DFT results

| Formula | Functional | Remark | Reaction energy (each species adsorbed separately) [eV] |
|---|---|---|---|
| reaction Si2* → 2 Si* on Si-terminated Mo3Si(110) | r2SCAN+rVV10//rev-vdW-DF2 | not checked against measurements | 0.06 |